DFT results

PET-OMat-S (machine-learned potential) predicts that Ti3AlGa [Cm] has an energy of mixing from Ti3Al2 and Ti3Ga2 in the R-3m structure of -1.663 meV/atom.